Computed values

HSE06 ΔSCF on r2SCAN geometries gives Al on Ti's site next to a vacancy of O in tetragonal SrTiO3 (I4/mcm) (charge +1, on the O site with 2 Ti at 1.96 Å and 4 Sr at 2.76 Å, atom: O with 1 Al at 1.78 Å, 1 Ti at 1.93 Å and 4 Sr at 2.75 to 2.80 Å, 1.8 Å from the defect) (remark: such values missed their lab check) an O 1s binding energy shift with respect to the corresponding site in the pristine bulk of 0.36 eV and an O 1s binding energy minus its site-averaged value in the defect-free lattice of 0.37 eV.